First-principles data

We ran DFT (PBEsol) on rhombohedral ordered Ga<sub>0.5</sub>Al<sub>0.5</sub>P<sub>0.5</sub>As<sub>0.5</sub> (R3m) (-1% isotropic strain within the (11-20) plane) (remark: doubtful) and found that its ε<sub>∞</sub> (isotropic average) is 10.40 and its n<sub>∞</sub> (orientational average) is 3.225.